Computed values

* Y4SiBiSe2 [P2/m]: r2SCAN+rVV10 mean atoms-in-molecules (AIM) charge on Y 1.73 e, mean atoms-in-molecules (AIM) charge on Si -2.16 e, mean atoms-in-molecules (AIM) charge on Bi -1.71 e, mean atoms-in-molecules (AIM) charge on Se -1.53 e
* Sc3Sn [I4/mmm]: DFT-r2SCAN mean atoms-in-molecules (AIM) charge on Sc 0.73 e, mean atoms-in-molecules (AIM) charge on Sn -2.20 e
* CuRu2O6 [C2]: r2SCAN+U mean atoms-in-molecules (AIM) charge on Cu 1.31 e, mean atoms-in-molecules (AIM) charge on Ru 2.11 e, mean atoms-in-molecules (AIM) charge on O -0.92 e
* Mg3Pd2Sn3 [Cmcm]: DFT-r2SCAN mean atoms-in-molecules (AIM) charge on Mg 1.56 e, mean atoms-in-molecules (AIM) charge on Pd -1.50 e, mean atoms-in-molecules (AIM) charge on Sn -0.56 e